First-principles data

A (100) slab of HfTaSi4 (space group Pmma) (5.4 Å thin film) was studied in PET-OMat-S (machine-learned potential), where its surface energy per unit area equals 1.56 J/m2. The (0001) surface of δ-Pd2Al3 (space group P-3m1) (10.4 Å film) was studied in SevenNet-0 (machine-learned potential), where its surface energy per unit area equals 1.23 J/m2. Within RPBE, the (11-20) surface of GaAlP2 (space group R3m) (7.8 Å film) (remark: doubtful: it includes the strain energy of another functional's geometry) is found to have a surface energy per unit area of 0.74 J/m2. A (11-20) slab of CdZn2SSe2 (space group P3m1) (6.0 Å thin film) was studied in SevenNet-l3i5 (machine-learned potential), where its surface energy per unit area equals 0.37 J/m2.